Simulation summary

adsorbate-free Ta(110), surface Ta atom (bonded to 10 Ta, and to 2 C and 2 O of the adsorbate; level with the adsorbate-free surface's top heavy atom) beside the adsorbed product of the step Ru(dmbd)(CO)3 → Ru(dmbd)(CO)2* + CO* (dmbd = 2,3-dimethylbutadiene), 0.81 nm⁻² coverage
functional: r2SCAN on r2SCAN+rVV10 geometries
remark: the product may have lower forms
Bader charge of Ta with the core hole (hole charge included): 0.03 e

HfZrO₄ (No. 7), substitutional magnesium on the hafnium site next to substitutional tungsten on the hafnium site (Mg_{Hf}–W_{Hf}), polar orthorhombic phase, Hf and Zr in alternate (001) planes, charge -1, spin 1/2, about C1 symmetry, nucleus: O with 1 W at 2.06 Å, 2 Zr at 2.17 to 2.30 Å and 1 Hf at 2.29 Å, 2.06 Å from the atom with the most spin
functional: HSE06 hybrid DFT
oxygen-17 hyperfine interaction tensor eigenvalue closest to zero: 4.69 MHz
¹⁷O HFC principal value A_ii (second largest in magnitude): 6.07 MHz
largest-magnitude principal value of the ¹⁷O hyperfine tensor: -9.57 MHz
core-polarization contribution to the ¹⁷O isotropic hyperfine coupling constant: 2.21 MHz

bilayer of GaSe-type GaInS2 (S-In-Ga-S from the bottom) on SnS2 in AbC CbbC stacking, site order bottom to top, uppercase = anion, coherently strained layers
functional: HSE06-D3(BJ) on r2SCAN+rVV10 geometries
remark: not checked against measurements; sensitive to the layer spacing, which this method didn't relax
energy relative to AbC AccA stacking: 107.06 meV per unit cell

surface step Rh(CH₂CHCH₂)(CO)₂* + O* → Rh(CH₂CHCH₂)(CO)* + CO₂* on an Rh(111) slab carrying 7.9 preadsorbed O atoms per nm², slab cell with a surface area of 1.01 nm²
functional: rev-vdW-DF2
remark: this method missed its lab check on clean surfaces' barriers; the layer rearranges into a higher form than its reference, and a lower one may exist; the search may have missed a lower arrangement of the layer; the clean surface's value is doubtful
ΔE_TS relative to the clean surface (gas-phase reference for both): 1.96 eV

4H-SiC (No. 186), substitutional scandium on the silicon site next to a silicon antisite on the carbon site (Sc_{Si}–Si_{C}), 4H polytype, charge state +3, Si site: 4 C neighbours at 1.88–1.89 Å, C site: 4 Si neighbours at 1.89 Å
functional: r2SCAN meta-GGA
remark: such values missed their lab check
C 1s binding-energy shift from the defect-free crystal in the initial-state approximation (average of 2 atoms 2.1 Å from the defect center): 1.69 eV
initial-state C 1s core-level shift ΔE_B with respect to the perfect crystal for the atom at 2.3 Å from the defect centre: 1.64 eV
initial-state ΔE_B(C 1s) w.r.t. perfect crystal (avg. of 3 atoms at r = 3.3 Å from defect center, lower-valued of 2 site types at this r): 1.55 eV
initial-state C 1s core-level binding energy shift relative to the pristine crystal for an atom 3.3 Å from the defect center (higher value of 2 inequivalent site types at that distance): 1.60 eV
initial-state C 1s core-level shift ΔE_B with respect to the perfect crystal for the atom at 3.5 Å from the defect centre: 2.28 eV

bare anatase-phase TiO₂ (101) substrate, surface Ti atom (bonded to 5 O, and to O of the adsorbate; 0.7 Å below the adsorbate-free surface's top heavy atom) beside intact adsorbed iPrOH, 0.86 nm⁻² coverage
functional: r2SCAN+rVV10
distance from Ti to its nearest bonded O neighbour: 1.82 Å
longest Ti-O bond distance: 2.07 Å
Ti–O(ads) bond length: 2.20 Å

amorphous In-Zn oxide (In:Zn = 2:1), O atom (bonded to 3 In and 2 Zn; to 3 In and 1 Zn without the defect; 2.79 Å from the defect) at an O vacancy holding one H (charge +1; as H on metal; the missing O was bonded to 2 In and 2 Zn; nearest metals Zn at 2.2 Å, Zn at 2.3 Å, In at 2.3 Å, In at 2.6 Å and In at 3.0 Å)
functional: LAK on r2SCAN geometries
remark: such values missed their lab check; a learned potential made the glass
¹⁷O QCC (C_Q): -1.27 MHz

hydroxylated (0001) surface of hexagonal La₂O₃ with 10.0 OH groups per nm², surface O atom (bonded to H and 2 La, and to Al of the adsorbate; donating an H bond to O; 0.2 Å above the adsorbate-free surface's top heavy atom) beside the adsorbed product of the step O-AlEt2* + H2O → O-AlEt(OH)* + C2H6 (earlier: AlEt3 monomer binds at O-H and loses Et as C2H6), 0.83 nm⁻² coverage
functional: r2SCAN ΔSCF on r2SCAN+rVV10 geometries
remark: its lab check passed, but had no case like this; one of several forms of this termination; the surface is metastable, as it has a lower form; the substrate's O line converged slowly; the product may have lower forms
initial-state contribution to the substrate-referenced oxygen 1s binding-energy shift: 1.66 eV

Ga replacing Hf near the interface of an amorphous HfO₂ layer on amorphous InGaZn₄O₇, 0.4 Å deep in the a-HfO₂ layer measured from interface 2, bonded to 7 O
functional: HSE06 hybrid DFT
remark: one site in one model; involves a charge at which the stack's own anions bond to each other; this method missed its lab check; includes rebonding
mass-weighted structural difference between the equilibrium geometries in charge states +1 and -1: 16.9 amu^½ Å

GaN (No. 186), periodically ordered alloy containing 1 Al_Ga per 8 Ga lattice sites, wurtzite-type, uncharged Ga₇AlN₈ cell in space group P3m1, [0001] tensile loading with all other stresses relaxed to zero
functional: r2SCAN meta-GGA
lateral strain in the [21̄1̄0] direction at 1% elongation: -0.2 %
lateral strain in the [21̄1̄0] direction at 2.5% elongation: -0.4 %
lateral strain in the [21̄1̄0] direction at 5% elongation: -0.8 %
lateral strain in the [21̄1̄0] direction at 7.5% elongation: -1.0 %
lateral strain in the [21̄1̄0] direction at 10% elongation: -1.2 %
lateral strain in the [21̄1̄0] direction at 12.5% elongation: -1.3 %

grain-boundary diffusion of Si along the Σ11 (113)[11̄0] symmetric tilt boundary of fcc Al
functional: r2SCAN meta-GGA
remark: this method missed its lab check
energy of Si in the substitutional position above its ground-state configuration there: 0.00 eV
relative energy of the substitutional Si–vacancy pair on Al sites, referenced to the most stable Si state there: 0.61 eV
interstitial or interstitialcy Si defect energy, with the most stable Si state there as zero: 1.15 eV

complex of TiH₂F₂ with SiH₃F formed when TiHF₃ and SiH₄ exchange ligands in the gas phase, multiplicity = 1
functional: ωB97X-D3(BJ)
Si–F distance (bond formed in the reaction): 1.66 Å
Mayer bond order (MBO) of the Si–F bond created during the reaction: 0.82